First-principles data

1. Ba3Hg2Rh2 in No. 12: r2SCAN ε″ (interband, 3 eV) 9.4, ε″ (interband, 5 eV) 4.3
2. Bi2F11Zr in No. 72: r2SCAN ΔE_f -2.90 eV per atom
3. Cr3C in Cmcm: r2SCAN total magnetic moment per atom 0.00 μB per atom
4. C11H7N in No. 4: r2SCAN+rVV10 ΔE_f 0.06 eV per atom
5. TlAg(CO3)2 in R-3: HSE06 calculated band gap 2.29 eV
6. Zr3Ag2Zn4 in P-3m1: r2SCAN (remark: metallic, and in good metals electrons carry most of the heat) K/G 3.46, longitudinal wave speed c_L 4.44 km/s, v_t 2.03 km/s, average sound velocity 2.29 km/s, T_D 262 K, theoretical minimum κ_L 0.70 W m-1 K-1
7. MnPRu in No. 14: r2SCAN total magnetic moment per atom 0.00 μB per atom
8. BiFeLa3 in No. 160: r2SCAN+rVV10 worst-axis ρ_0λ 13.8 ×10⁻¹⁶ Ω m²